formula & symmetry & functional & minimum direct band gap (evGW0) [eV] \\
\hline
InTiNbO6 & P42nm & evGW0 from r2SCAN & 3.99 \\
monoclinic Na$_{2}$TiO$_{3}$ & C2/m, No. 12 & evGW0 from r2SCAN & 6.07 \\
CaCd2Sb2 & P-3m1 & evGW0 from PBE & 0.80 \\
trigonal SrGa$_{4}$As$_{4}$ & P$\bar{3}$m1, No. 164 & evGW0 from r2SCAN & 0.49 \\
monoclinic GaAl(PO$_{4}$)$_{2}$ & C2, No. 5 & evGW0 from r2SCAN & 9.36 \\
hexagonal Cs$_{2}$KBi & P6$_{3}$/mmc, No. 194 & evGW0 from r2SCAN & 0.92 \\
Zn3TeO6 & R3 & evGW0 from PBE & 3.86 \\
monoclinic I$_{2}$O$_{5}$ & P2$_{1}$/c, No. 14 & evGW0 from r2SCAN & 4.70 \\
HgGaF4 & P-1 & evGW0 from r2SCAN & 6.24 \\
orthorhombic ZnGa$_{2}$SiN$_{4}$ & Pmn2$_{1}$, No. 31 & evGW0 from r2SCAN & 4.72 \\
tetragonal MgCdSi$_{2}$As$_{4}$ & I$\bar{4}$, No. 82 & evGW0 from r2SCAN & 2.20 \\
Na2O & Fm-3m & evGW0 from PBE & 4.43 \\